Simulation summary

Within DFT-r2SCAN, intermetallic TaNb6Ru5 (Cmmm, no. 65) is found to have a states at the Fermi level per eV per atom of its element (Ta 5d) of 0.23, a states at the Fermi level per eV per atom of its element (Nb 4d) of 0.99 and a states at the Fermi level per eV per atom of its element (Ru 4d) of 0.85.
Within DFT-r2SCAN, Y5Rh4Cu (P4/mmm) is found to have a resistivity times mean free path along worst axis of 21.7 ×10⁻¹⁶ Ω m².